Calculated properties

r2SCAN gives interstitial O at the (011) twin boundary in NiSi with the MnP structure (most stable interstitial site that displaces no host atom, one solute atom per 0.66 nm²) (remark: not checked against measurements) a segregation energy from its most stable form, which pushes one Ni off its site into an interstice, in bulk NiSi (negative if bound) of -0.36 eV.